copper (Cu) (space group Fm-3m, No. 225), Ru_Cu-N_i pair, separated by 1.86 Å, 4 host atoms adjacent to both, 5 Cu around N, 108-site supercell by r²SCAN (remark: not checked against measurements) → binding energy E_b (positive values indicate an attractive interaction) 0.615 eV